## NbMoS2Se2 (space group C2/m)
DFT (LDA) results
remark: doubtful: it includes the strain energy of another functional's geometry
energy of formation: -0.95 eV per atom

## SrPtCu4 (space group #187), Pd incorporated on the Cu sublattice (6-fold site), on 1 of 24 sublattice sites
DFT (LDA) results
remark: doubtful: it includes the strain energy of another functional's geometry
substitution energy: -0.53 eV

## CrGaF4 (space group #15), Sn incorporated on the Ga sublattice, on 1 of 6 sublattice sites
DFT-PBEsol results
net spin moment of the cell: 19 μB
largest spin moment on one atom: 2.649 μB

## Rb2Na4AsP (space group #25)
DFT-PBEsol results
energy of formation: -0.31 eV per atom